Calculated properties

GGA-PBEsol predicts that rhombohedral HgPdF6 [R-3, rhombohedral] (remark: without LO-TO splitting) has an ω_max(Γ) of 570 1/cm. r²SCAN predicts that Bi2CN2O2 [P-3m1] (remark: without LO-TO splitting) has an ω_max(Γ) of 2079 1/cm. SevenNet-l3i5+D3(BJ) (machine-learned potential) predicts that trigonal TeP2O6F2 [P-3, trigonal] (remark: without LO-TO splitting) has an ω_max(Γ) of 999 1/cm. PET-MAD-S 1.6 (machine-learned potential) gives Fr2KAlCl6 [Fm-3m] (remark: without LO-TO splitting) an ω_max(Γ) of 327 1/cm. vdW-DF2 gives tetragonal CuCa2LiO4 [P4/mmm, tetragonal] (remark: without LO-TO splitting) an ω_max(Γ) of 574 1/cm. HSE06 predicts that cubic CuFe4Hf [F-43m, cubic] (remark: without LO-TO splitting) has an ω_max(Γ) of 369 1/cm. GGA-PBEsol gives CdSb2 [I4122] (remark: without LO-TO splitting) an ω_max(Γ) of 172 1/cm. MACE-MPA-0 (machine-learned potential) gives trigonal Al3Cu4PtCo2 [P3m1, trigonal] (remark: without LO-TO splitting) an ω_max(Γ) of 361 1/cm. SevenNet-0 (machine-learned potential) predicts that rock-salt YSe [Fm-3m, cubic] (at 1.5 gigapascals) (remark: without LO-TO splitting) has an ω_max(Γ) of 190 1/cm. rVV10 predicts that tetragonal CSe2 [P42/mnm, tetragonal] (at 2 gigapascals) (remark: without LO-TO splitting) has an ω_max(Γ) of 1228 1/cm. GFN1-xTB (tight binding) predicts that an isolated sheet of NbS2 (+1% in-plane uniaxial strain perpendicular to the shortest lattice vector) (remark: without LO-TO splitting) has an ω_max(Γ) of 354 1/cm. SevenNet-l3i5 (machine-learned potential) predicts that orthorhombic CuCo2Zr3 [Cmmm, orthorhombic] (remark: without LO-TO splitting) has an ω_max(Γ) of 184 1/cm.